RhNiBaP₂ (I4̄m2) by r²SCAN -> rigidity modulus 30.4 GPa, modulus of elasticity 81.0 GPa, Poisson's ratio ν 0.33, calculated density 6.21 g/cm3, bulk modulus (K) 80.2 GPa, universal anisotropy index A^U 1.4
Au₂NiMg₈ (C2/m) by r²SCAN -> cell volume per atom 18.9 Å³/atom
Sn₃AlZr₂ (Amm2) by r²SCAN -> density of states at the Fermi level 0.30 per eV per atom
SnAu₄Pd (C2/m) by r²SCAN -> unscreened free-electron (Drude) plasma energy 5.86 eV, minimum unscreened plasma energy over polarizations 5.34 eV, plasmonic quality factor −ε1/ε2 at 633 nm 0.61, αs (opaque sample) 31 %, daylight transmission at 10 nm thickness 28 %, hyperbolic spectral bandwidth Δ(ħω) 0.00 eV